Calculated properties

Compound, System, Method, Remark, Bond dissociation energy at 0 K [eV]
gas-phase dissociation Ge(CH2Ph)Cl3 → GeCl3 + CH2Ph, -, PBE0-D3(BJ)//ωB97X-D3(BJ), not checked against measurements, 2.73
the gas-phase dissociation Co(OH) → Co + OH, -, PBE0-D3(BJ)//ωB97X-D3(BJ), not checked against measurements, 3.45
removal of one oxygen atom from an isolated COF2 molecule to leave CF2, -, B2GP-PLYP-D3(BJ)//ωB97X-D3(BJ), not checked against measurements, 6.77
removal of one oxygen atom from an isolated PO2F molecule to leave POF, -, PBE0-D3(BJ)//ωB97X-D3(BJ), not checked against measurements, 4.67
removal of one iodine atom from an isolated CBr2I2 molecule to leave CBr2I, -, PBE0-D3(BJ)//ωB97X-D3(BJ), not checked against measurements, 1.54
gas-phase dissociation W(iPr)Cl5 → WCl5 + iPr, -, ωB97M-V//ωB97X-D3(BJ), not checked against measurements, 0.69
the gas-phase dissociation AlH2(tBu) → AlH(tBu) + H, -, B2GP-PLYP-D3(BJ)//ωB97X-D3(BJ), not checked against measurements, 3.48
gas-phase dissociation Sn(iPr)(NMe2)3 → Sn(NMe2)3 + iPr, -, B2GP-PLYP-D3(BJ)//ωB97X-D3(BJ), not checked against measurements, 2.33
removal of one sulfur atom from an isolated MoSCl2 molecule to leave MoCl2, -, CCSD(T)//ωB97X-D3(BJ), not checked against measurements; some of this molecule's thresholds have a large triples correction, 4.68
removal of one bromine atom from an isolated GaHBr2 molecule to leave GaHBr, -, B2GP-PLYP-D3(BJ)//ωB97X-D3(BJ), not checked against measurements, 3.73
gas-phase dissociation InH3(NCMe) → InH3 + MeCN, NCMe: acetonitrile, B2GP-PLYP-D3(BJ)//ωB97X-D3(BJ), not checked against measurements, 0.57
the gas-phase dissociation MoCl3(NEtMe) → MoCl2(NEtMe) + Cl, -, ωB97M-V//ωB97X-D3(BJ), not checked against measurements, 3.39
gas-phase dissociation MoCl3(OMe) → MoCl2(OMe) + Cl, -, ωB97M-V//ωB97X-D3(BJ), not checked against measurements, 3.33
Bi(SiH3) → Bi + SiH3 (gas phase), -, PBE0-D3(BJ)//ωB97X-D3(BJ), not checked against measurements, 2.04
removal of one hydrogen atom from an isolated SiH(CF3) molecule to leave Si(CF3), -, B2GP-PLYP-D3(BJ)//ωB97X-D3(BJ), not checked against measurements, 3.17
the gas-phase dissociation iPr-fmd → CH3CHNCHNCH(CH3)2 + CH3, "parent molecule: the neutral radical of the N,N'-diisopropylformamidinato ligand", B2GP-PLYP-D3(BJ)//ωB97X-D3(BJ), not checked against measurements, 0.93